Computed values

## SrRuSi2 (P21/m, #11)
r2SCAN meta-GGA results
g(EF): 0.38 per eV per atom

## CaIr2P (I41/amd)
r2SCAN meta-GGA results
g(EF): 0.20 per eV per atom